Calculated properties

Fe₂SiP [Pmc2₁], in the ferromagnetic phase by DFT (PBEsol) => density of states within about 0.2 eV of the Fermi level 0.729 states/eV per atom, spin polarisation near the Fermi level -45.63 %, largest spin moment on one atom 0.723 μB
ordered Mg₀.₂₅Zn₀.₇₅Se [Pm-3m] by DFT (PBE) (remark: doubtful) => density of states within about 0.2 eV of the Fermi level 0.213 states/eV per atom
SrN2 [I4/mmm] by rev-vdW-DF2 => density of states within about 0.2 eV of the Fermi level 0.499 states/eV per atom, mean Fermi velocity 5.239 10⁵ m/s
Bi₇As₃ [Cm], -3% (010) biaxial strain by r2SCAN meta-GGA (remark: doubtful) => density of states within about 0.2 eV of the Fermi level 0.140 states/eV per atom
InAu₂ [P6₃/mmc] by DFT (PBE) => density of states within about 0.2 eV of the Fermi level 0.289 states/eV per atom
Cu3Zn [R-3m] by DFT (PBEsol) => density of states within about 0.2 eV of the Fermi level 0.279 states/eV per atom, mean Fermi velocity 10.30 10⁵ m/s
Bi₂Se₃ (bismuth(III) selenide) [Immm] by PBE+D3(BJ) (remark: doubtful) => density of states within about 0.2 eV of the Fermi level 0.562 states/eV per atom
Hf5MoC4 [P-3m1] by r2SCAN meta-GGA (remark: doubtful: the k-mesh, or the interpolation on it, may be too coarse) => density of states within about 0.2 eV of the Fermi level 0.351 states/eV per atom
MoCrNb [P3m1] by r2SCAN meta-GGA => density of states within about 0.2 eV of the Fermi level 0.569 states/eV per atom, mean Fermi velocity 6.410 10⁵ m/s
CdO [Fm-3m] by PBEsol+SOC (remark: doubtful) => density of states within about 0.2 eV of the Fermi level 0.051 states/eV per atom
GaCuPt [F-43m], with the lattice vectors of PtCuNi by DFT (PBEsol) => density of states within about 0.2 eV of the Fermi level 0.377 states/eV per atom, mean Fermi velocity 9.797 10⁵ m/s
α-Sn [Fd-3m] by revPBE+D3(BJ) (remark: doubtful) => density of states within about 0.2 eV of the Fermi level 0.049 states/eV per atom
NbRuN₂ [P3m1], at 9 GPa by DFT (PBE) => density of states within about 0.2 eV of the Fermi level 0.379 states/eV per atom, mean Fermi velocity 5.387 10⁵ m/s
HfNbCN [P3m1], on the lattice of TaNbCN by DFT (PBE) => density of states within about 0.2 eV of the Fermi level 0.630 states/eV per atom, mean Fermi velocity 3.092 10⁵ m/s
CdHgO2 [P4/mmm] by DFT-LDA => density of states within about 0.2 eV of the Fermi level 0.166 states/eV per atom, mean Fermi velocity 3.632 10⁵ m/s
Pb (lead) [Fd-3m], at 1.5 GPa by DFT (PBE) => density of states within about 0.2 eV of the Fermi level 0.228 states/eV per atom, mean Fermi velocity 9.374 10⁵ m/s
CuY [Pm-3m] by r2SCAN meta-GGA => density of states within about 0.2 eV of the Fermi level 0.554 states/eV per atom, mean Fermi velocity 6.267 10⁵ m/s
Pb2HfRuO6 [Fm-3m] by SCAN (remark: doubtful: the run may have ended in a false, metastable or unconverged electronic or spin state) => density of states within about 0.2 eV of the Fermi level 0.611 states/eV per atom, largest spin moment on one atom 0.000 μB
Au₂Ba [P6/mmm] by DFT (PBE) (remark: doubtful) => density of states within about 0.2 eV of the Fermi level 0.304 states/eV per atom, mean Fermi velocity 7.003 10⁵ m/s
MoTiCN [R3m], with the lattice vectors of TiZrCN by revTPSS => density of states within about 0.2 eV of the Fermi level 0.455 states/eV per atom, mean Fermi velocity 4.403 10⁵ m/s
ordered Sn₀.₂₅Si₀.₇₅ [P3m1], with the lattice vectors of GeSi₃ by rSCAN => density of states within about 0.2 eV of the Fermi level 0.081 states/eV per atom
Al₂PtNb [I-4m2], with the lattice vectors of NbNiAl₂ by revPBE => density of states within about 0.2 eV of the Fermi level 0.819 states/eV per atom, mean Fermi velocity 3.048 10⁵ m/s
Cd₅SSe₂Te₂ [Imm2] by TPSS (remark: doubtful) => density of states within about 0.2 eV of the Fermi level 0.157 states/eV per atom
CuVI₂F [P2/m], with the lattice vectors of VCuBr₂F by DFT-LDA => density of states within about 0.2 eV of the Fermi level 0.627 states/eV per atom, spin polarisation near the Fermi level 72.69 %, largest spin moment on one atom 2.389 μB